DFT results

- La2Rh2Au (Cmmm): WC theoretical band gap 0.00 eV
- monoclinic magnesium metasilicate (MgSiO3) (Cm, monoclinic): HSE06@PBE theoretical band gap 3.61 eV; vs expt.: MgSiO3 (enstatite, Pbca): band gap 8.8 eV (300 K, normal-incidence specular reflectance)
- trigonal cadmium antimonide CdSb2 (P-3m1, trigonal): HSE06 theoretical band gap 0.00 eV
- rhombohedral Ta2W5 intermetallic (R-3m, rhombohedral), (0001) face, 6.4 Å thin film: LDA theoretical band gap 0.00 eV
- tetragonal AtLaO (P4/nmm, tetragonal), freestanding sheet, 2-layer: r2SCAN+D3(BJ) theoretical band gap 3.48 eV
- monoclinic potassium iridium telluride KIrTe2 (C2/m, monoclinic): PBEsol0 theoretical band gap 2.00 eV
- cubic calcium fluoride(311) slab, 8.2 Å thin film: HSE06 theoretical band gap 7.27 eV; vs expt.: bulk CaF2 (Fm-3m): band gap 12.1 eV
- tetragonal yttrium scandium indium nitride YScIn2N4(100) slab (I-4m2, tetragonal), 7.1 Å thin film: N12-SX theoretical band gap 1.58 eV